Computed values

wurtzite AlN, Zr atom occupying an Al lattice site (ZrAl), 1 × 10^20 defects per cm^3, each with charge -1 and 2 unpaired electrons, no phonon scattering by free carriers; PBEsol (partly with r²SCAN force constants) + T-matrix and Boltzmann transport (remark: the same calculation in r2SCAN missed its lab check on dopants that give free carriers; the defect's scattering is probably a little low; leaves out scattering by the defect's spin or reorientation; from a small supercell, whose images affect the defect strongly); mean defect-induced phonon scattering rate at 2 THz 2.8 ns⁻¹; mean defect-induced phonon scattering rate at 3 THz 37 ns⁻¹; mean defect-induced phonon scattering rate at 4 THz 400 ns⁻¹; mean defect-induced phonon scattering rate at 6 THz 210 ns⁻¹; mean defect-induced phonon scattering rate at 8 THz 150 ns⁻¹; mean defect-induced phonon scattering rate at 12 THz 140 ns⁻¹